Calculated properties

Task: estimate the MACE-MPA-0 (machine-learned potential) result for VPtPdCu [F-43m].
Answer: elastic stiffness coefficient c11 110.1 GPa, elastic stiffness coefficient c12 193.8 GPa and elastic stiffness coefficient c44 86.49 GPa

Q: What does r2SCAN give for SrNiF6 [R-3]?
A: The elastic stiffness coefficient c11 is 53.37 GPa, the elastic stiffness coefficient c12 is 22.10 GPa, the elastic stiffness coefficient c13 is 20.25 GPa, the elastic stiffness coefficient c33 is 62.97 GPa and the elastic stiffness coefficient c44 is 22.06 GPa.

Task: estimate the SevenNet-0 (machine-learned potential) result for MnCu4Al5 [P4/mmm].
Answer: elastic stiffness coefficient c11 94.39 GPa, elastic stiffness coefficient c12 107.9 GPa, elastic stiffness coefficient c13 109.5 GPa, elastic stiffness coefficient c33 166.1 GPa and elastic stiffness coefficient c44 47.31 GPa

Q: What does PET-OMat-S (machine-learned potential) give for Rb3TaTe4 [I-43m]?
A: The elastic stiffness coefficient c11 is 22.33 GPa, the elastic stiffness coefficient c12 is 3.07 GPa and the elastic stiffness coefficient c44 is -2.49 GPa.

Task: estimate the r2SCAN result for VPb [P213] (remark: doubtful: the cell is unstable against strain in DFT).
Answer: elastic stiffness coefficient c11 163.1 GPa, elastic stiffness coefficient c12 86.93 GPa and elastic stiffness coefficient c44 -34.29 GPa

Task: estimate the MACE-MPA-0 (machine-learned potential) result for IrCu6 [R-3m].
Answer: elastic stiffness coefficient c11 244.0 GPa, elastic stiffness coefficient c12 118.5 GPa, elastic stiffness coefficient c13 87.02 GPa, elastic stiffness coefficient c33 282.4 GPa and elastic stiffness coefficient c44 27.90 GPa

Q: What does SevenNet-l3i5 (machine-learned potential) give for MoGaOF2 [P4/mmm]?
A: The elastic stiffness coefficient c11 is 148.8 GPa, the elastic stiffness coefficient c12 is 32.77 GPa, the elastic stiffness coefficient c13 is 64.30 GPa, the elastic stiffness coefficient c33 is 255.5 GPa and the elastic stiffness coefficient c44 is 13.33 GPa.

Task: estimate the PBEsol result for Al4Co5 [I4/mmm] (remark: doubtful: the cell is unstable against strain in DFT).
Answer: elastic stiffness coefficient c11 -32.06 GPa, elastic stiffness coefficient c12 373.4 GPa, elastic stiffness coefficient c13 143.1 GPa, elastic stiffness coefficient c33 233.4 GPa and elastic stiffness coefficient c44 142.4 GPa

Task: estimate the PET-OMat-S (machine-learned potential) result for Pb3Si4C3 [R3m].
Answer: elastic stiffness coefficient c11 78.41 GPa, elastic stiffness coefficient c12 25.95 GPa, elastic stiffness coefficient c13 1.81 GPa, elastic stiffness coefficient c33 4.95 GPa and elastic stiffness coefficient c44 -0.67 GPa

Q: What does PET-OMAD-S (machine-learned potential) give for Mo6InSi [P4/mmm] (lattice fixed to that of Mo6AlSi)?
A: The elastic stiffness coefficient c11 is 275.2 GPa, the elastic stiffness coefficient c12 is 281.6 GPa, the elastic stiffness coefficient c13 is 249.4 GPa, the elastic stiffness coefficient c33 is 288.8 GPa and the elastic stiffness coefficient c44 is 89.04 GPa.

Task: estimate the PBEsol result for InAl6BN8 [P3m1] (remark: doubtful: the cell is unstable against strain in DFT).
Answer: elastic stiffness coefficient c11 234.4 GPa, elastic stiffness coefficient c12 231.5 GPa, elastic stiffness coefficient c13 108.4 GPa, elastic stiffness coefficient c33 405.3 GPa and elastic stiffness coefficient c44 82.37 GPa

Q: What does r2SCAN give for Cu3NO3Se [R3c]?
A: The elastic stiffness coefficient c11 is 63.22 GPa, the elastic stiffness coefficient c12 is 29.04 GPa, the elastic stiffness coefficient c13 is 29.28 GPa, the elastic stiffness coefficient c33 is 45.44 GPa and the elastic stiffness coefficient c44 is 5.54 GPa.

Q: What does PET-OMAD-S (machine-learned potential) give for Bi5CN4 [I4/m]?
A: The elastic stiffness coefficient c11 is 37.28 GPa, the elastic stiffness coefficient c12 is 31.00 GPa, the elastic stiffness coefficient c13 is 68.35 GPa, the elastic stiffness coefficient c33 is 173.9 GPa and the elastic stiffness coefficient c44 is 45.72 GPa.

Task: estimate the SOGGA result for LaAg3Sb2 [P-3m1].
Answer: elastic stiffness coefficient c11 157.6 GPa, elastic stiffness coefficient c12 64.65 GPa, elastic stiffness coefficient c13 49.62 GPa, elastic stiffness coefficient c33 106.1 GPa and elastic stiffness coefficient c44 12.01 GPa

Q: What does PBEsol give for VNi [Pm-3m] (remark: doubtful: the cell is unstable against strain in DFT)?
A: The elastic stiffness coefficient c11 is 152.0 GPa, the elastic stiffness coefficient c12 is 229.5 GPa and the elastic stiffness coefficient c44 is 80.45 GPa.

Q: What does EAM (force field) give for PtCo4Al5 [P4/m] (remark: doubtful: it relaxed to a cell whose proportions differ from the given one's by over 8%)?
A: The elastic stiffness coefficient c11 is 96.75 GPa, the elastic stiffness coefficient c12 is 78.55 GPa, the elastic stiffness coefficient c13 is 114.5 GPa, the elastic stiffness coefficient c33 is 200.0 GPa and the elastic stiffness coefficient c44 is 53.44 GPa.